First-principles data

crystal & functional & remark & log10 of the rate constant in cm³ molecule⁻¹ s⁻¹ (100 °C, high-pressure limit) & log10 of the rate constant in cm³ molecule⁻¹ s⁻¹ (200 °C, high-pressure limit) & log10 of the rate constant in cm³ molecule⁻¹ s⁻¹ (300 °C, high-pressure limit) & log10 of the rate constant in cm³ molecule⁻¹ s⁻¹ (400 °C, high-pressure limit) \\
\hline
homogeneous gas reaction in which HfCl$_4$ and GeH$_4$ swap ligands to yield HfHCl$_3$ and GeH$_3$Cl & transition-state theory with Eckart tunneling on PW6B95-D3(BJ)//ωB97X-D3(BJ) & not checked against measurements & -32.3 & -28.2 & -25.5 & -23.6 \\